CrCo3Tl2Se4 [P-4m2] / rev-vdW-DF2 (remark: doubtful) / formation energy: -0.23 eV per atom
CdZnSeTe [P3m1] / PET-OMAD-S (machine-learned potential) / formation energy: -0.43 eV per atom
In$_{3}$Ga$_{2}$AlSb$_{6}$ [C222] / PBE (remark: doubtful: it includes the strain energy of another functional's geometry) / formation energy: -0.13 eV per atom
MnZnP$_{4}$ [P2$_{1}$/c] / PBE / formation energy: -0.14 eV per atom
Cs$_{4}$Pb$_{3}$GeBr$_{12}$ [Im-3m] / PBEsol / formation energy: -1.36 eV per atom
KCs$_{3}$BrICl$_{2}$ [P4/mmm] / PBEsol / formation energy: -1.86 eV per atom
ZrSn2GeS4Se4 [#5] / PBEsol / formation energy: -0.48 eV per atom
Hg$_{2}$Mg$_{5}$S$_{6}$Te [R3m] / PBEsol / formation energy: -0.95 eV per atom